Simulation summary

At the r2SCAN level, an O atom (bonded to 2 In and 2 Ga; 3.10 Å from the defect) at an O vacancy (charge 0; the missing O was bonded to 1 Ga and 3 Zn; nearest metals Zn at 1.7 Å, Zn at 1.8 Å, Ga at 1.8 Å, Zn at 2.6 Å and In at 3.4 Å) in amorphous InGaZnO4 (remark: not checked against measurements; a learned potential made the glass; with the core hole its sign may differ) shows an initial-state oxygen 1s core-electron binding energy minus its mean value in the film without defects of -0.14 eV and an initial-state chemical shift of the O 1s XPS binding energy from the same atom's defect-free value of -0.06 eV.

At the CCSD(T)//ωB97X-D3(BJ) level, the gas-phase dissociative electron attachment e⁻ + TiMe2 → TiMe⁻ + CH3 (remark: not checked against measurements) shows a thermodynamic threshold (T = 0 K) of 1.91 eV.

According to RPBE//r²SCAN+rVV10, hydroxylated α-Al2O3(0001) with 15.3 bridging OH/nm², after substitution of 5.1 OH/nm² by F (1.37 nm² supercell) has a ΔE_vac vs. the unmodified surface (referenced to the potential deep in the slab) of 1.10 eV.

At the ωB97M-V//ωB97X-D3(BJ) level, the dissociation of gaseous GaH(OH) into GaH and OH (remark: not checked against measurements) shows a ΔE_diss(0 K) of 2.85 eV.